DFT results

At the r²SCAN level, Li5H in R-3m shows a mean atomic volume of 16.1 Å³ per atom.
According to r²SCAN, rhombohedral Na2Au2Sn in R-3m, #166 has a mean atomic volume of 20.5 Å³ per atom.